ZnO [P6₃mc, No. 186], interstitial Na at the threading mixed (a+c) dislocation, Burgers vector 1/3⟨11-23⟩, line along [0001], glide plane (1-100), lowest core structure found, one defect per 10.4 Å of line / DFT (r2SCAN) / nearest-neighbor distance of Na in bulk, q = +1: 2.15 Å / Löwdin atomic charge on Na in the bulk (q = +1): 0.68 e
amorphous SiO2 with 4.1 OH per nm², band of the Si-O stretch of OH bonded to Si (mixed with the bend of OH bonded to Si; motion of the slab's own bonds; the lower in wavenumber of 2 such; one mode per cell) at the reacting site before the step O-H* + (O)2MoCl3* → (O)3MoCl2* + HCl (earlier: MoCl5 binds at O-H and loses Cl as HCl, then the grafted group loses Cl as HCl to another O-H), 1.5 nm² cell / r2SCAN+rVV10 (remark: one small patch, and a learned potential made the glass; noisy force constants) / axial component of the bond's Cartesian interatomic force constant: 26.2 eV/Å² / weight of the assigned motion in the band: 45 %
In-Ga-Zn oxide (amorphous, 3:2:1 metal atomic ratio), O atom (bonded to 1 In, 1 Ga and 1 Zn; 2.73 Å from the defect) at an O vacancy (charge +2; the missing O was bonded to 1 In, 2 Ga and 1 Zn; nearest metals In at 2.3 Å, Ga at 2.3 Å, Ga at 2.4 Å, Zn at 2.9 Å and Ga at 3.0 Å) / LAK on r2SCAN geometries (remark: such values missed their lab check; a learned potential made the glass) / ¹⁷O quadrupole coupling C_Q (eQV_zz/h): 5.28 MHz
hydroxylated (0001) surface of hexagonal La₂O₃ with 10.0 OH groups per nm², surface O atom (bonded to 2 H and 2 La; donating an H bond to F, donating an H bond to O; 0.1 Å above the adsorbate-free surface's top heavy atom) beside reacted HF (split into F (on La) and H (on O)), coverage 0.83 per nm² / r2SCAN ΔSCF on r2SCAN+rVV10 geometries (remark: its lab check passed, but had no case like this; one of several forms of this termination; the surface is metastable, as it has a lower form; the substrate's O line converged slowly; other products may be lower; a little less sure, as it converged slowly) / O 1s binding energy shift relative to the substrate peak: 4.19 eV / relaxation contribution to the O 1s chemical shift with respect to the substrate peak: 1.94 eV
In-Ga-Zn oxide (amorphous, 3:1:1 metal atomic ratio), O atom (bonded to 1 In and 2 Ga at 1.96 to 2.11 Å), defect-free, quenched sample 8 / HSE06 on r2SCAN geometries (remark: such values missed their lab check; a learned potential made the glass) / ¹⁷O quadrupole coupling C_Q (eQV_zz/h): 4.62 MHz
TiAl₃ [I4/mmm, No. 139], D022 structure, in shear on (001) along [110], other stresses relaxed / RPBE (remark: the same calculation in r2SCAN missed its lab check; in r2SCAN an instability sets in before the peak) / ideal shear strength (first maximum of the true stress): 14.2 GPa
bare monoclinic HfO2(-111), surface Hf atom (bonded to 6 O, and to O of the adsorbate; 0.9 Å below the adsorbate-free surface's top heavy atom; one of 2 alike) beside intact adsorbed CoCp(CO)2, coverage 0.76 per nm² / HSE06 ΔSCF on r2SCAN+rVV10 geometries (remark: its lab check passed, but had no case like this; less sure, as electrons probably drifted into a level that the hole pulls down; less sure for a transition metal in a compound) / Hf 4f7/2 binding energy shift relative to the substrate peak: 0.07 eV
the reaction Rh(EtCp)(CO)2* → Rh(EtCp)(CO)* + CO* on Rh(111) precovered with 10.2 O per nm², 1.57 nm² cell / optB88-vdW//rev-vdW-DF2 (remark: the same calculation in rev-vdW-DF2 missed its lab check on clean surfaces' barriers) / Ea from the adsorbed reactant: 0.25 eV / ETS − E(gas-phase reactant): -2.25 eV / ΔEa,app (covered − clean), with gas-phase reference states: 1.12 eV
amorphous InGaZnO4 of low density (4.75 g/cm³), O atom (neighbours Ga at 1.85 Å (which has 3 O), Ga at 1.90 Å (4 O), Zn at 2.07 Å (4 O); 3.34 Å from the defect) at an O vacancy holding one H (charge 0; as H on metal; the missing O was bonded to 2 In, 1 Ga and 1 Zn; nearest metals In at 1.9 Å, In at 2.5 Å, Zn at 2.6 Å, Ga at 2.9 Å and Zn at 3.4 Å) / HSE06 on r2SCAN geometries (remark: a learned potential made the glass; it may ionize in a larger cell; this form is never the stable one in HSE06) / local s spin magnetization inside the PAW sphere: 0.011 electrons / α minus β p-electron population in the atom's PAW sphere: 0.044 electrons
amorphous Ga-Zn-O with Ga:Zn = 1:1, O atom (bonded to 1 Ga and 2 Zn; 3.13 Å from the defect) at an O vacancy holding one H (charge +1; as H on metal; the missing O was bonded to 1 Ga and 3 Zn; nearest metals Zn at 2.0 Å, Zn at 2.0 Å, Ga at 2.1 Å, Zn at 2.1 Å and Ga at 3.2 Å) / HSE06 on r2SCAN geometries (remark: such values missed their lab check; a learned potential made the glass) / ¹⁷O quadrupole coupling C_Q (eQV_zz/h): 4.67 MHz
oxygen vacancy near the a-La₂O₃/a-SiO₂ interface, 0.3 Å into the amorphous SiO2 from interface 1, total charge 0, reaction: the O vacancy + H2 → 2 H on its cations / RPBE (remark: one path at one site in one model; the H2 is bound to the site; not checked against measurements) / transition-state energy relative to the isolated neutral site and gas-phase H₂: 0.81 eV / FS energy referenced to the separated reactants, neutral site and gas-phase H₂: 0.05 eV
H-terminated Si(110) (one H per surface Si atom), etch step (*Si)(*SiH)2Si• + PF5(g) → (*Si)(*SiH)2SiF + PF4(g) (the dangling bond taking F from PF5), 1.25 nm² cell / RPBE//r2SCAN+rVV10 (remark: r2SCAN+rVV10 missed its lab check on barriers; semilocal DFT tends to lower or remove radicals' barriers) / activation energy Ea with respect to the adsorbed reactant state: 0.53 eV / E(TS) − E(separated reactants): 0.90 eV / reverse barrier height measured from the adsorbed product state: 1.24 eV / max(E_later − E_earlier) over all pairs of states on the reaction pathway, desorption included: 0.90 eV
(111)-oriented TiN with one NH on every N site of the next growth layer, O atom (in CH3O3S, which has no bond to the surface; bonded to S; accepting an H bond from N; one of 3 alike) of reacted MeSO3H (split into CH3O3S (with no bond to the surface) and H (on N)), coverage 1.08 per nm² / r2SCAN ΔSCF on r2SCAN+rVV10 geometries (remark: not checked against measurements; an idealized termination; other products may be lower; the hole is probably overscreened in this small cell) / core-level O 1s binding-energy shift (relative to O bonded to S in gaseous MeSO3H, after adding the adsorbate-free surface's work function): -4.56 eV / final-state (screening) part of the O 1s shift (relative to O bonded to S in gaseous MeSO3H, after adding the adsorbate-free surface's work function): -1.84 eV
Si₂N₂O [Cmc2₁, No. 36], beryllium interstitial (Beᵢ), in the lowest form on its migration path / DFT (r2SCAN) (remark: a rival form or path lies close; not checked against measurements) / lowest eigenvalue of the elastic dipole tensor in charge state +2, with the Fermi level at the VBM (positive for lattice expansion): -10.4 eV / middle principal elastic dipole moment at charge +2, Fermi level at VBM (sign convention: positive expands the crystal): -1.9 eV / largest elastic dipole eigenvalue at charge +2, Fermi energy at the valence-band maximum (positive if the lattice expands): -0.2 eV
HfSiO4 [I41/amd], Co on Hf's site, net spin 4 μB at charge -1 and 3 μB at charge -2 / hybrid DFT (HSE06) (remark: such energies were too low in their lab check) / vertical photoluminescence energy for electron capture at charge -1: 3.73 eV / vertical photoionization energy for electron emission from charge state -2: 5.68 eV / Eem for hole capture at q = -2 (vertical, if radiative): 1.56 eV / vertical photoionisation energy for hole release from charge state -1: 3.52 eV
one Sc atom on free-standing monolayer 1H-WS2 with two neighbouring S vacancies in the upper face, where it lands from above, in a periodic sheet of 79 atoms / r2SCAN+rVV10 / ε_HOMO relative to E_vac on the atom's side: -5.01 eV / bottom empty electronic level, measured from the vacuum level on the side where the atom sits: -4.30 eV